Calculations on ilmenite nickel(II) titanate (R-3) with r2SCAN (remark: doubtful: two programs disagree under PBEsol) yield an extinction coefficient at 193 nm of 1.677.